Simulation summary

Q: What does DFT (r2SCAN) give for Au at the coincidence interface of Mo(110) with Al-terminated α-Al2O3(0001) (most stable site, one solute atom per 0.77 nm², matched at 11:4 surface cells, rotated by 7.1°, Al2O3 strained by 2.4% and -3.9%) (remark: an idealized interface, with no sites tried inside the Al2O3)?
A: The shortest Au-Al distance from the solute is 2.72 Å, the shortest Au-Mo distance from the solute is 2.79 Å, the shortest Au-O distance from the solute is 3.24 Å, the Bader charge of the Au solute is -1.40 e and the Voronoi volume of the Au solute is 18.4 Å³.